First-principles data

[N12] tetragonal Al1 Ba2 Ga3 Te8 (P-42m): electron effective mass m* = 0.27 m_e